{"compound": "cubic titanium monocarbide (TiC)", "space_group": "Fm-3m", "system": "vacancy-mediated Cd diffusion, occupying the Ti lattice site, associated with a missing Ti atom", "method": "RPBE on r2SCAN geometries", "remark": "the same calculation in r2SCAN missed its lab check; a lower path may be missing", "extrinsic diffusion activation energy (fixed vacancy concentration) [eV]": 1.94}
{"compound": "hexagonal Ta2AlC", "space_group": "P63/mmc", "system": "vacancy-mediated K diffusion, occupying the Al lattice site, associated with a missing Al atom", "method": "RPBE on r2SCAN geometries", "remark": "the same calculation in r2SCAN missed its lab check", "extrinsic diffusion activation energy (fixed vacancy concentration) [eV]": 0.49}
{"compound": "hexagonal molybdenum monocarbide (MoC)", "space_group": "P-6m2", "system": "vacancy-mediated Mn diffusion, occupying the C lattice site, associated with a missing C atom", "method": "RPBE on r2SCAN geometries", "remark": "the same calculation in r2SCAN missed its lab check", "extrinsic diffusion activation energy (fixed vacancy concentration) [eV]": 2.06}
{"compound": "cubic trimolybdenum silicide (Mo3Si)", "space_group": "Pm-3n", "system": "vacancy-mediated Cd diffusion, occupying the Mo lattice site, associated with a missing Mo atom", "method": "optB86b-vdW on r2SCAN geometries", "remark": "the same calculation in r2SCAN missed its lab check; an upper bound", "extrinsic diffusion activation energy (fixed vacancy concentration) [eV]": 1.79}
{"compound": "cubic zirconium mononitride (ZrN)", "space_group": "Fm-3m", "system": "vacancy-mediated Sb diffusion, occupying the Zr lattice site, associated with a missing Zr atom", "method": "DFT (r2SCAN)", "remark": "this method missed its lab check", "extrinsic diffusion activation energy (fixed vacancy concentration) [eV]": 3.43}
{"compound": "WC", "space_group": "P-6m2", "system": "Ge migration by the vacancy mechanism, on C's site, paired with a vacancy of C", "method": "DFT (r2SCAN)", "remark": "this method missed its lab check", "extrinsic diffusion activation energy (fixed vacancy concentration) [eV]": 3.66}
{"compound": "cubic RuTi", "space_group": "Pm-3m", "system": "vacancy-mediated Sn diffusion, occupying the Ru lattice site, associated with a missing Ru atom", "method": "DFT (r2SCAN)", "remark": "this method missed its lab check; a structure wasn't relaxed in its final electronic state; an upper bound", "extrinsic diffusion activation energy (fixed vacancy concentration) [eV]": 4.12}
{"compound": "hexagonal hafnium diboride (HfB2)", "space_group": "P6/mmm", "system": "vacancy-mediated Co diffusion, occupying the Hf lattice site, associated with a missing Hf atom", "method": "DFT (r2SCAN)", "remark": "this method missed its lab check; may not be converged with the cell's size; an upper bound", "extrinsic diffusion activation energy (fixed vacancy concentration) [eV]": 4.78}
{"compound": "orthorhombic molybdenum mononitride (MoN)", "space_group": "Pnma", "system": "vacancy-mediated Zr diffusion, substituting for Mo, with an Mo vacancy partner, cell setting b < c < a", "method": "PBEsol on r2SCAN geometries", "remark": "the same calculation in r2SCAN missed its lab check; the perfect host can distort, which makes this less sure; a structure wasn't relaxed in its final electronic state", "extrinsic diffusion activation energy (fixed vacancy concentration) [eV]": 3.02}
{"compound": "V2AlC", "space_group": "P63/mmc", "system": "Rh migration by the vacancy mechanism, on Al's site, paired with a vacancy of Al", "method": "optB86b-vdW on r2SCAN geometries", "remark": "the same calculation in r2SCAN missed its lab check", "extrinsic diffusion activation energy (fixed vacancy concentration) [eV]": 1.00}
{"compound": "trigonal Ni2Al3", "space_group": "P-3m1", "system": "vacancy-mediated Mo diffusion, occupying the Ni lattice site, associated with a missing Ni atom", "method": "PBEsol on r2SCAN geometries", "remark": "the same calculation in r2SCAN missed its lab check; an upper bound", "extrinsic diffusion activation energy (fixed vacancy concentration) [eV]": 1.56}
{"compound": "ScAl", "space_group": "Pm-3m", "system": "W migration by the vacancy mechanism, on Al's site, paired with a vacancy of Al", "method": "optB86b-vdW on r2SCAN geometries", "remark": "the same calculation in r2SCAN missed its lab check; the whole cell distorts, so it may depend on the cell's size; an upper bound", "extrinsic diffusion activation energy (fixed vacancy concentration) [eV]": 2.96}
{"compound": "NbN", "space_group": "P-6m2", "system": "Ni migration by the vacancy mechanism, on N's site, paired with a vacancy of N", "method": "optB86b-vdW on r2SCAN geometries", "remark": "the same calculation in r2SCAN missed its lab check", "extrinsic diffusion activation energy (fixed vacancy concentration) [eV]": 1.75}
{"compound": "tetragonal Ru2Al3", "space_group": "I4/mmm", "system": "vacancy-mediated Ta diffusion, starting from Ta_Ru + V_Ru, lowest-energy pair with Ta moved to the Al site", "method": "DFT (r2SCAN)", "remark": "this method missed its lab check; an upper bound", "extrinsic diffusion activation energy (fixed vacancy concentration) [eV]": 3.16}
{"compound": "ZrB2", "space_group": "P6/mmm", "system": "Nb migration by the vacancy mechanism, on Zr's site, paired with a vacancy of Zr", "method": "PBEsol on r2SCAN geometries", "remark": "the same calculation in r2SCAN missed its lab check; may not be converged with the cell's size", "extrinsic diffusion activation energy (fixed vacancy concentration) [eV]": 6.55}
{"compound": "ZrSi2", "space_group": "Cmcm", "system": "Na migration by the vacancy mechanism, on Si's site, paired with a vacancy of Si, axes c < a < b", "method": "RPBE on r2SCAN geometries", "remark": "the same calculation in r2SCAN missed its lab check", "extrinsic diffusion activation energy (fixed vacancy concentration) [eV]": 1.11}